DFT results

[ωB97M-V//r²SCAN+rVV10] H-terminated Si(110) (one H per top-layer Si atom), reaction Si-H* + SiH4 → Si-SiH3* + H2, 1.25 nm² cell (remark: r2SCAN+rVV10 missed its lab check on barriers; a lower path may exist): activation barrier from the adsorbed state = 2.94 eV, transition-state energy relative to the separated reactants = 2.75 eV
[HSE06-D3(BJ)//r²SCAN+rVV10 with a ωB97M-V cluster correction] (0001)-oriented 4H-SiC in which every outermost silicon atom carries one hydrogen atom, etch step (*C)3SiF + HF(g) → (*C)2SiF2 + *CH (HF breaking the Si-C back bond), 0.98 nm² cell (remark: r2SCAN+rVV10 missed its lab check on barriers; on the hexagonally stacked one of this polytype's two terraces): activation energy from the adsorbed state = 2.66 eV, transition-state energy relative to the separated reactants = 2.43 eV, backward activation energy Ea,b = 1.62 eV
[ωB97M-V//r²SCAN+rVV10] hydroxylated monoclinic HfO2(-111), with 2.3 terminal OH and 2.3 bridging OH per nm², reaction O-H* + O-Hf(C5H5)(NMe2)2* → (O)2Hf(C5H5)(NMe2)* + HNMe2 (later ligand exchange; following O-H* + HfCp(NMe2)3 → O-Hf(C5H5)(NMe2)2* + HNMe2; the grafted Hf is bonded to two O of the surface), 1.31 nm² cell (remark: r2SCAN+rVV10 missed its lab check on barriers; a higher saddle may lie on the way): E_act = 1.08 eV, reverse barrier from the adsorbed products = 0.68 eV, energetic span δE, max(Ej − Ei) with state j after state i, desorption included = 1.08 eV
[optB88-vdW//r²SCAN+rVV10] Si0.5Ge0.5(100)-(2×1), with one H on each dimer atom, reaction PCl3 → PCl2* + Cl* (opening one of the surface's Si-Ge bonds), 1.22 nm² cell (remark: r2SCAN+rVV10 missed its lab check on barriers; a lower path may exist; one random arrangement of the alloy): activation barrier from the adsorbed state = 1.33 eV, transition-state energy relative to the separated reactants = 0.89 eV
[optB88-vdW//r²SCAN+rVV10] pristine W(110), reaction PhCOOH → C7H5O2* + H* (by O-H scission; PhCOOH = benzoic acid), 1.13 nm² cell (remark: r2SCAN+rVV10 missed its lab check on barriers): activation barrier from the adsorbed state = 0.42 eV, transition-state energy relative to the separated reactants = -3.00 eV
[r²SCAN+rVV10] β-ZrF4(100) with one ZrF4 adunit, ligand transfer F* + SiHCl(CH3)2 → Cl* + SiHF(CH3)2, which hands Cl to the added Zr atom (originally bonded to 6 F), 1.54 nm² cell (remark: this method missed its lab check on barriers; a lower path may exist): activation energy from the adsorbed state = 0.66 eV, transition-state energy relative to the separated reactants = -0.03 eV, reverse barrier from the adsorbed products = 0.91 eV, highest overall barrier between any state and a later state, with the desorption step counted = 0.82 eV
[ωB97M-V//r²SCAN+rVV10] (0001) surface of β-Si3N4 covered by 6.0 NH2 and 6.0 NH per nm², reaction Hf-N-H* + AlCl3 → Hf-N-AlCl2* + HCl (next cycle's ligand exchange; following N-H* + HfCl4 → N-HfCl3* + HCl and then N-HfCl3* + NH3 → N-HfCl2(NH2)* + HCl and then N-HfCl2(NH2)* + NH3 → N-HfCl(NH2)2* + HCl and then N-HfCl(NH2)2* + NH3 → N-Hf(NH2)3* + HCl; the grafted Hf is bonded to one N and two NH2 of the surface), 1.50 nm² cell (remark: r2SCAN+rVV10 missed its lab check on barriers; the saddle may be that of another motion): activation energy from the adsorbed state = 1.28 eV, transition-state energy relative to the separated reactants = -2.00 eV, reverse activation energy from an intermediate = 0.48 eV, energetic span δE, max(Ej − Ei) with state j after state i, desorption included = 1.72 eV
[RPBE//r²SCAN+rVV10] low-cristobalite SiO2(101) with 4.9 F per nm², ligand transfer F* + HI → I* + HF, which hands I to a top Si atom (originally bonded to 3 O and 1 F), 1.63 nm² cell (remark: r2SCAN+rVV10 missed its lab check on barriers): activation energy from the adsorbed state = 1.91 eV, transition-state energy relative to the separated reactants = 2.02 eV, reverse barrier from the adsorbed products = 1.19 eV, highest overall barrier between any state and a later state, with the desorption step counted = 2.02 eV
[rev-vdW-DF2//r²SCAN+rVV10] InP(110) surface without adsorbates, reaction Te (adatom) + P (top layer) → Te (top layer) + P (adatom) (an adatom's exchange into the top layer), 1.47 nm² cell (remark: not checked against measurements; a lower path may exist): E_act = 1.46 eV, ΔE‡_rev = 0.90 eV
[r²SCAN+rVV10] Cu2O(100) with 5.6 bridging OH per nm² (a model of copper's native oxide), reaction Ru(tmm)(CO)3 → C7H5O3Ru* + H* (by C-H scission; Ru(tmm)(CO)3 = tricarbonyl(trimethylenemethane)ruthenium), 1.43 nm² cell (remark: this method missed its lab check on barriers; a lower path may exist): activation barrier from the adsorbed state = 1.55 eV, transition-state energy relative to the separated reactants = 0.83 eV
[ωB97M-V//r²SCAN+rVV10] hydroxylated wurtzite ZnO(0001), with 5.6 bridging OH per nm², etch step *Zn + *OH + HF(g) → *Zn-F + H2O(g) (HF turning OH into H2O), 1.08 nm² cell (remark: not checked against measurements; a higher saddle may lie on the way; the polar slab has an unscreened field; the saddle covers only a later part of the step): reaction barrier with respect to the path's starting point = 0.17 eV, transition-state energy relative to the separated reactants = -1.16 eV, highest overall barrier between any state and a later state, with the desorption step counted = 0.91 eV
[r²SCAN+rVV10] a-Al2O3 with 7.2 F/nm², ligand transfer F* + HCl → Cl* + HF, which hands Cl to a top Al atom (originally bonded to 2 O and 2 F), 1.11 nm² cell (remark: this method missed its lab check on barriers; a lower path may exist; one patch of a glass that a learned potential made; the barrier may be largely the molecule's release from another site; the surface is metastable, as it has a lower form): activation energy from the adsorbed state = 0.72 eV, transition-state energy relative to the separated reactants = 0.12 eV, reverse barrier from the adsorbed products = 0.36 eV, highest overall barrier between any state and a later state, with the desorption step counted = 0.84 eV
[HSE06-D3(BJ)//r²SCAN+rVV10] amorphous TiO2 film surface with an areal OH density of 4.1/nm², reaction Ru(C6H6)(chd) → Ru(C6H6)* + chd (Ru(C6H6)(chd) = (benzene)(1,3-cyclohexadiene)ruthenium), 1.46 nm² cell (remark: r2SCAN+rVV10 missed its lab check on barriers; a higher saddle may lie on the way; a lower path may exist; its electronic state is in doubt; one patch of a glass that a learned potential made): activation barrier from the adsorbed state = 1.48 eV, transition-state energy relative to the separated reactants = 0.17 eV
[ωB97M-V//r²SCAN+rVV10] hydroxylated monoclinic ZrO2(-111) surface with a bridging OH density of 4.5 nm⁻², reaction O-H* + (O)2Zr(NMe2)2* → (O)3Zr(NMe2)* + HNMe2 (later ligand exchange; following O-H* + Zr(NMe2)4 → O-Zr(NMe2)3* + HNMe2 and then O-H* + O-Zr(NMe2)3* → (O)2Zr(NMe2)2* + HNMe2; the grafted Zr is bonded to four O of the surface), 1.33 nm² cell (remark: r2SCAN+rVV10 missed its lab check on barriers; may be largely strain): activation barrier from an intermediate = 0.88 eV, reverse barrier from the adsorbed products = 0.68 eV, energetic span δE, max(Ej − Ei) with state j after state i, desorption included = 1.90 eV
[rev-vdW-DF2//r²SCAN+rVV10] bare TiN(100) surface, reaction Ru(EtCp)(dmpd) → Ru(dmpd)* + EtCp* (Ru(EtCp)(dmpd) = (2,4-dimethylpentadienyl)(ethylcyclopentadienyl)ruthenium), 1.16 nm² cell (remark: r2SCAN+rVV10 missed its lab check on barriers; a higher saddle may lie on the way; a lower path may exist; crowded by its periodic images): activation barrier from the adsorbed state = 1.57 eV, transition-state energy relative to the separated reactants = 0.62 eV
[rev-vdW-DF2//r²SCAN+rVV10] otherwise clean (2×1)-Si(001) with a lone As atom right below the active site, reaction H* + H* → H2(g) (recombinative desorption) at the two atoms of one dimer (Si-H and Si-H), 2.36 nm² cell (remark: r2SCAN+rVV10 missed its lab check on barriers): E_act = 2.45 eV, reverse barrier from the adsorbed products = 0.70 eV